DFT results

diamond cubic silicon, Li–vacancy defect pair (Li_i–Vac_Si), charge +1, spin 1, about Cs symmetry, nucleus: Si with 3 Si at 2.32 to 2.36 Å and 1 Li at 2.54 Å, 4.26 Å from the atom with the most spin / DFT-HSE06 / spin density integrated over the atom's Voronoi cell 0.357 electrons / s-orbital spin population in the atom's PAW sphere 0.014 electrons / p contribution to the site's PAW-sphere spin magnetisation 0.141 electrons / d contribution to the site's PAW-sphere spin magnetisation 0.001 electrons